{"compound": "TaN", "space_group": "P-62m", "system": "Na migration by the vacancy mechanism, on Ta's site, paired with a vacancy of Ta", "method": "DFT (r2SCAN)", "Bader charge of Na (at the transition state) [e]": 0.83, "magnetic moment of Na (at the transition state) [μB]": 0, "relaxation volume (at the transition state) [Å³]": 2.9, "shortest Na-N distance (at the transition state) [Å]": 2.20}
{"compound": "subsurface interstitial N under the Sc-terminated ScSi(010) surface", "system": "axes c < a < b, 1.7 N atoms/nm², most stable site up to 2.15 Å deep", "method": "rev-vdW-DF2", "largest displacement of a host atom [Å]": 0.50, "strain energy of the host lattice [eV]": 1.13}
{"compound": "Si–H bond-breaking reaction of the model silicon cluster SiH(SiH3)F-H with water in the aqueous phase", "system": "3 additional explicit water molecules, pure water, associative mechanism", "method": "r2SCAN-D4/SMD//B3LYP-D4", "remark": "this method missed its lab check", "Gibbs energy barrier at 25 °C (largest rise from the reactants or any minimum reached first) [kJ/mol]": 53.1, "log10 of the Eyring rate per bond in s⁻¹ (25 °C, in pure water)": 3.5}
{"compound": "Si dangling bond (backed by three C) with added NH2 near the interface of nitrided SiO2 on the polar faces of 4H-SiC", "system": "depth 0.7 Å into 4H-SiC measured from interface 1, the (0001) Si face of 4H-SiC facing nitrided SiO2", "method": "hybrid DFT (HSE06)", "remark": "one site in one model; the site was built around H, so may be tight; a lower structure may be missing; the passivant also bonds to other atoms; its rebonding leaves an atom further out short of a bond; its depth differs with its charge; not checked against measurements", "binding energy (positive if bound) relative to a free NH2 radical (charge +1 before and after) [eV]": 0.38}
{"compound": "O interstitial in an amorphous In-Ga mixed oxide (In:Ga = 1:1 by moles of metal)", "system": "site average", "method": "DD-PBE0", "remark": "a learned potential made the glass; not checked against measurements; it may sooner change its charge at some sites; a lower hop is often missed", "lowest single-hop barrier (charge -2, the spare oxide ion moves on) [eV]": 0.89}
{"compound": "hydroxylated (0001) surface of α-Al2O3 with a bridging OH density of 15.3 nm⁻²", "system": "Cl atom (in Cl3HOW; bonded to W; one of 3 alike) of the adsorbed product of the step O-WCl4* + H2O → O-WCl3(OH)* + HCl (earlier: WCl5 binds at O-H and loses Cl as HCl), coverage = 0.73/nm2", "method": "PBEsol ΔSCF on r2SCAN+rVV10 geometries", "remark": "its lab check passed, but had no case like this; the product may have lower forms", "core-level Cl 2p3/2 binding energy (from the vacuum level of the adsorbate-free surface, calibrated to one measured line) [eV]": 202.20}
{"compound": "amorphous SiO2 with 4.1 OH per nm²", "system": "C atom (bonded to H, 2 C and Mg; one of 6 alike) of intact adsorbed MgCp2, coverage 0.69 per nm²", "method": "PBEsol ΔSCF on r2SCAN+rVV10 geometries", "remark": "not checked against measurements; one small patch, and a learned potential made the glass; the surface is metastable, as it has a lower form; partly dissociated, with a bond stretched by over 18%", "core-level C 1s binding-energy shift (relative to C bonded to H, 2 C and Mg in gaseous MgCp2) [eV]": -0.84}
{"compound": "an O vacancy with added N near the interface of amorphous HfO2 on amorphous In3GaZn2O8", "system": "6.4 Å into the amorphous In3GaZn2O8 from interface 1", "method": "hybrid DFT (HSE06)", "remark": "one site in one model; the defect moves or rebonds away from this site; its depth differs with its charge; this method missed its lab check", "isotropic N-14 hyperfine coupling of the atom with the most spin (charge state +4) [MHz]": 44.5}
{"compound": "the reaction Ir(MeCp)(cod)* → Ir(cod)* + (MeCp)* on Ir(211) precovered with 1.1 (MeCp) per nm²", "system": "1.82 nm² cell, cod: 1,5-cyclooctadiene", "method": "optB88-vdW//rev-vdW-DF2", "remark": "the same calculation in rev-vdW-DF2 missed its lab check on clean surfaces' barriers", "energy of the transition state relative to the gas-phase reactant [eV]": -3.40}
{"compound": "β-Si3N4(0001) covered with NH2 (6.0 nm⁻²) and NH (6.0 nm⁻²)", "system": "gain peak (mostly the bend of NH bonded to two Si; the higher in wavenumber of 2 such) in the infrared difference spectrum (after less before, reacting groups only, field normal to the surface, 20 cm-1 line width) of the step Ru(chd)(CO)3 → Ru(chd)(CO)2* + CO (chd = 1,3-cyclohexadiene), supercell cross-section 1.5 nm²", "method": "r2SCAN+rVV10", "remark": "such values missed their lab check in r2SCAN+rVV10; the product may have lower forms", "harmonic wavenumber [cm-1]": 1193}
{"compound": "m-zirconia", "system": "scandium-chlorine pair (Sc_Zr–Cl_O), charge +1, spin 1/2, on the O site with 3 Zr at a mean 2.09 Å, about C1 symmetry, nucleus: Cl with 3 O at 2.40 to 2.73 Å, 1 Sc at 2.41 Å and 3 Zr at 2.54 to 3.09 Å, part of the defect, 2.4 Å from the atom with the most spin", "method": "DD-PBE0 on HSE06 geometries", "remark": "this charge is never the stable one; the sign means little, as η is near 1", "quadrupole coupling eQVzz/h of ³⁵Cl [MHz]": -16.2}
{"compound": "zirconium disilicide (ZrSi2)", "space_group": "Cmcm", "system": "manganese impurity atoms dissolved, chemical potentials bounded by the elemental phases or spontaneous vacancy formation, competing compounds not considered", "method": "DFT (r2SCAN)", "remark": "not checked against measurements", "equilibrium activation energy of diffusion as an interstitial, from its most stable site (Zr-rich) [eV]": 3.46, "equilibrium activation energy of diffusion as an interstitial, from its most stable site (Si-rich) [eV]": 3.46}
{"compound": "titanium nitride (TiN)", "space_group": "Fm-3m", "system": "cleavage fracture on a (100) plane decorated with P_N substitutional defects, P at 2.79 atoms per nm² = 1 per 4 primitive cells of the plane, no net charge, fracture between atomic planes spaced 2.12 Å, Ti+N-terminated on both sides", "method": "RPBE on rescaled r2SCAN geometries", "remark": "not checked against measurements", "change in the rigid work of separation per P atom (from the pure crystal's) [eV]": -1.09, "peak traction (in rigid separation, estimated at r2SCAN's peak opening) [GPa]": 22.6, "relative change in the peak traction (from the pure crystal's, estimated at r2SCAN's peak opening) [%]": -16.0}
{"compound": "molybdenum (Mo)", "space_group": "Im-3m", "system": "Cu_Mo-C_i pair, supercell of 108 sites, pair distance 1.89 Å, 4 shared host neighbours, C with 5 neighbouring Mo", "method": "DFT (r2SCAN)", "shortest C-Mo distance [Å]": 2.02}
{"compound": "zircon-type hafnium silicate", "system": "yttrium-nitrogen pair (Y_Hf–N_O), Cs-symmetric defect, net charge 0", "method": "RPBE at r2SCAN's lattice", "bond length N-Si (at the defect) [Å]": 1.741}
{"compound": "3C-silicon carbide", "system": "vacancy-nitrogen pair (V_Si–N_C), 3C polytype, charge -1, spin 1, about C3v symmetry, nucleus: Si with 4 C at 1.88 to 1.89 Å, 4.66 Å from the atom with the most spin, mean of 6 alike", "method": "DD-PBE0 on HSE06 geometries", "remark": "the isotropic part lacks core polarization", "isotropic ²⁹Si hyperfine coupling a [MHz]": -1.71, "axial ²⁹Si hyperfine coupling b (A∥ = a + 2b) [MHz]": -0.44}
{"compound": "tin-doped α-Ga2O3 (R-3c), 6.25% Ga-site substitution, 2.6×10²¹ cm⁻³", "system": "neutral dopants arranged periodically, fixed undoped r2SCAN cell, without spin-orbit interaction", "method": "TASK on r2SCAN geometries", "remark": "the same calculation in HSE06 missed its lab check", "optical effective mass along c (undoped host with as many electrons in rigid bands) [m_e]": 0.567, "optical effective mass perpendicular to c (undoped host with as many electrons in rigid bands) [m_e]": 0.526}
{"compound": "CH3NHCH2CH2N(CH3)CH3 adsorbed on Al-terminated Ni2Al3(10-11)", "method": "detailed balance with unit sticking on r2SCAN+rVV10//rev-vdW-DF2", "remark": "the same calculation in rev-vdW-DF2 missed its lab check on binding energies", "log10 of the desorption rate constant in s⁻¹ (200 °C)": -0.5, "log10 of the desorption rate constant in s⁻¹ (300 °C)": 3.0, "log10 of the desorption rate constant in s⁻¹ (400 °C)": 5.4}
{"compound": "polar Pca2₁ HfO2 containing Lu on 6.25% of cation sites together with compensating O-site vacancies on 1.56% of O sites", "system": "(111) film, biaxial strain ε = +2%, one quasi-random cation arrangement in a Hf30Lu2O63 cell", "method": "r2SCAN+rVV10", "effective coordination number of Lu": 6.3, "mean bond length of Lu [Å]": 2.229, "effective coordination number of Hf": 6.6, "mean bond length of Hf [Å]": 2.138, "effective coordination number of O": 3.4, "mean bond length of O [Å]": 2.142}
{"compound": "Nb", "space_group": "Im-3m", "system": "Rh migration by the vacancy mechanism, on Nb's site, paired with a vacancy of Nb", "method": "optB86b-vdW on r2SCAN geometries", "remark": "the same calculation in r2SCAN missed its lab check on differences between solutes", "activation energy of diffusion with equilibrium vacancies [eV]": 4.13, "activation energy of diffusion at a fixed vacancy concentration [eV]": 1.33}
{"compound": "clean p(2×2)-reconstructed Ge(100) surface with asymmetric dimers", "system": "band of the rock of CH3 bonded to Si (the highest in wavenumber of 3 such; 3 modes per cell) at the reacting site after the step SiMe3(NMe2) → SiMe3* + NMe2*, supercell cross-section 1.3 nm²", "method": "r2SCAN+rVV10", "remark": "the product may have lower forms", "harmonic wavenumber (intensity-weighted mean) [cm-1]": 848, "harmonic wavenumber with D in place of H [cm-1]": 705}
{"compound": "CaCu9Cd2", "space_group": "P4/mbm", "system": "r2SCAN structure", "method": "r2SCAN+SOC + Boltzmann transport with a constant mean free path", "remark": "the same calculation in r2SCAN missed its lab check", "apparent carrier density from the size of the mean Hall coefficient at 295 K [×10²² cm⁻³]": 5.74, "Hall mobility at 295 K per nm of mean free path [cm²/(V s)]": 0.961}
{"compound": "OH-terminated m-HfO2(-111) (terminal OH: 2.3 nm⁻², bridging OH: 2.3 nm⁻²)", "system": "Ir atom (in C10H14IrO4; bonded to 4 O, and to 2 O of the surface) of the adsorbed product of the step O-H* + Ir(acac)3 → O-Ir(acac)2* + Hacac, coverage = 0.76/nm2", "method": "HSE06 ΔSCF on r2SCAN+rVV10 geometries", "remark": "its lab check passed, but had no case like this; its calibration, in a metal, may not carry over; the product may have lower forms; less sure for a transition metal in a compound", "core-level Ir 4f7/2 binding energy (from the vacuum level of the adsorbate-free surface, calibrated to one measured line) [eV]": 67.48}
{"compound": "molybdenum phosphide (MoP)", "space_group": "P-6m2", "system": "substrate-free layer, 1.13 nm thick, parallel to the (11-20) plane, slab of 7 atomic layers, ordered O adlayer (5.6 atoms/nm²) on the top surface, 300 K, transport along [1-100]", "method": "PBEsol on rescaled r2SCAN geometries", "remark": "not checked against measurements; functionals differ widely on its moments; for the clean film: very sensitive to the Fermi level", "ratio to the clean film's ballistic conductance (along the same crystal direction)": 1.09}